Computed values

HSE06 run on tetragonal RuRh₄Al₅ [P4/mmm] finished: density of states within about 0.2 eV of the Fermi level = 0.166 states/eV per atom